Simulation summary

Hf6MoN7 (R-3) by r2SCAN meta-GGA => V/N 11.4 Å³/atom
SrSn2Bi2 (R-3m) by r2SCAN meta-GGA => V/N 34.5 Å³/atom
MgBeBN (P6_3/mmc) by r2SCAN meta-GGA => V/N 8.3 Å³/atom
Na2As (P-62m) by r2SCAN meta-GGA => V/N 22.2 Å³/atom